Computed values

Ba$_{3}$ScZr$_{2}$O$_{9}$ in P-3m1, No. 164, Sr$_{\mathrm{Ba}}$ (site 2 of 2), 1 in every 6 substituted by r2SCAN meta-GGA => substitution energy 0.3 eV
scheelite ScVO$_{4}$, Ni$_{\mathrm{V}}$, 1 in every 4 substituted by GGA-PBEsol => substitution energy 8.9 eV
Ti$_{4}$AlGeC$_{2}$ in P-6m2, No. 187, Si$_{\mathrm{Ge}}$, 1 in every 4 substituted by PET-MAD-S 1.6 (machine-learned potential) => substitution energy 0.1 eV
ZrNbW$_{4}$ in F-43m, No. 216, Ta$_{\mathrm{Zr}}$, 1 in every 4 substituted by rev-vdW-DF2 (remark: doubtful: it includes the strain energy of another functional's geometry) => substitution energy 0.7 eV
Ba$_{3}$Ti$_{4}$O$_{9}$ in R-3m, No. 166, Na$_{\mathrm{Ba}}$ (12-fold site), 1 in every 6 substituted by GGA-PBEsol (remark: doubtful) => substitution energy 1.5 eV
SrZnF5 in C2/c, Na substituting for Sr, 1 in 4 by PET-OMat-S (machine-learned potential) => substitution energy 6.7 eV
Ta$_{2}$MoAlN$_{2}$ in P2$_{1}$/m, No. 11, Zr$_{\mathrm{Ta}}$ (site 1 of 2), 1 in every 8 substituted by r2SCAN+SOC (remark: doubtful: it includes the strain energy of another functional's geometry) => substitution energy -1.5 eV
KAgF$_{6}$ in R-3m, No. 166, Hg$_{\mathrm{Ag}}$, 1 in every 4 substituted by PBEsol+D3(BJ) (remark: doubtful: it includes the strain energy of another functional's geometry) => substitution energy 0.9 eV
MgLaSn$_{2}$ in I-42m, No. 121, Sr$_{\mathrm{La}}$ (12-fold site), 1 in every 8 substituted by r2SCAN+SOC (remark: doubtful: it includes the strain energy of another functional's geometry) => substitution energy 0.8 eV
Ti3Ru in P4/mmm, Ta substituting for Ti (14-fold site), 1 in 24 by r2SCAN meta-GGA => substitution energy 0.0 eV
A15 Nb3Pt in Pm-3n, Cu substituting for Nb, 1 in 24 by HSE06 hybrid DFT => substitution energy 0.6 eV
InSb-IV in Cmcm, No. 63, Te$_{\mathrm{In}}$ (site 2 of 2), 1 in every 12 substituted by GGA-PBEsol (remark: doubtful) => substitution energy 0.4 eV